{"formula": "Ba₄Gd₃Y₅O₁₅", "sg": "Pm, no. 6", "xc": "r²SCAN", "G [GPa]": 56, "elastic modulus (E) [GPa]": 145}
{"formula": "RbW₄O₁₂", "sg": "Im-3m, no. 229", "xc": "r²SCAN", "G [GPa]": 144.2, "elastic modulus (E) [GPa]": 362}